Within r²SCAN, K2B4O7 (dipotassium tetraborate) (P-1, triclinic) is found to have a G-modulus of 25 GPa and an E-modulus of 63 GPa.
In_V in Zn6VO4(PO4)3 (P1, triclinic) was studied in r2SCAN, against HSE06's band edges, where its donor depth below E_c equals 3.22 eV, its photon energy ħω_max at the maximum of the defect emission band equals 1.51 eV and its classical capture barrier height in the configuration coordinate diagram equals 0.40 eV.
Ba2MnO3 (C2/c, monoclinic) was studied in r²SCAN, where its calculated density equals 6.00 g/cm^3, its energy above the convex hull of competing phases equals -11 meV atom⁻¹ and its cohesive energy E_c equals 5.19 eV per atom.
BaPbTi2O6 (P4mm) was studied in HSE, where its calculated smallest direct gap equals 3.93 eV, its bandgap calculated with spin–orbit coupling (SOC) equals 3.19 eV and its calculated density equals 6.90 g/cm^3.
ZrGa2 (Cmmm, orthorhombic) was studied in r²SCAN, where its calculated density equals 7.20 g/cm^3, its energy above the convex hull of competing phases equals 26 meV atom⁻¹, its cohesive energy E_c equals 4.40 eV per atom and its DOS at E_F equals 0.31 per eV per atom.
ordered In0.5Ga0.5AlO3 (Cm, monoclinic) was studied in HSE, where its calculated smallest direct gap equals 4.71 eV.
Within r2SCAN+rVV10, the (001) surface of Ca2Mg2As2O (I4/mmm) is found to have a surface energy of 0.7 J/m².
Within RPBE, MgTiPt2 (102) (P4/mmm, tetragonal) is found to have a C adsorption energy (RPBE) of 2.26 eV.
Within HSE, GaSiS (R-3m) is found to have a net magnetization of 0.0 μB/atom.
Ba2Pd3In5 (Ibam, orthorhombic) was studied in r²SCAN, where its formation enthalpy equals -0.6 eV per atom.
Within r2SCAN+rVV10, the (011) surface of Y6Cu2Ag (Immm) is found to have an electron work function of 3.2 eV.
Within r²SCAN, ordered Cd0.5Zn0.5GeP2 (103) (I-4, tetragonal) (remark: may be polar) is found to have a surface energy of 0.8 J/m².